First-principles data

Na4Mg2Zn2Sb3As (Fmm2, orthorhombic)
functional: HSE06
calculated bandgap energy: 1.21 eV